Compound	Symmetry	Functional	Result
LiZn2Mn3O8	C2/m	r2SCAN+U	quadrupole coupling size (Zn) 4.41 MHz; highest NQR line (Zn) 1.21 MHz
In3IrLa3Sn2	P-62m, #189	r2SCAN	quadrupole coupling size (In) 275 MHz; highest NQR line (In) 45.8 MHz; field gradient Vzz (Sn) -21.3 ×10²¹ V/m²; field gradient's asymmetry (Sn) 0.00
Sr2Pd2In	Immm	r2SCAN	quadrupole coupling size (Pd) 138 MHz; highest NQR line (Pd) 37.5 MHz; field gradient Vzz (In) 8.99 ×10²¹ V/m²; field gradient's asymmetry (In) 0.47; quadrupole coupling size (In) 168 MHz; highest NQR line (In) 27.5 MHz
Bi2Ga2In3	C2/m, #12	r2SCAN+rVV10	quadrupole coupling size (Bi) 97.6 MHz; highest NQR line (Bi) 15.0 MHz